HISS gives nitrogen substituting for oxygen in amorphous gallium zinc oxide with Ga:Zn = 1:2 (oxygen position formerly bound to one gallium (1.85 Å) and three zinc atoms (1.97, 2.02, 2.12 Å)) (remark: a learned potential made the glass; not checked against measurements, and a related check on crystals missed; one site in one model) a (+1/-1) transition level below the conduction band of 1.60 eV and a (+1/-1) transition level above the valence band of 2.06 eV.

PBE0-D3(BJ)//ωB97X-D3(BJ) gives H atom elimination from AlH3(CO) upon gas-phase electron capture to leave the AlH2(CO)⁻ anion (remark: not checked against measurements) a thermochemical threshold at 0 K of 1.91 eV.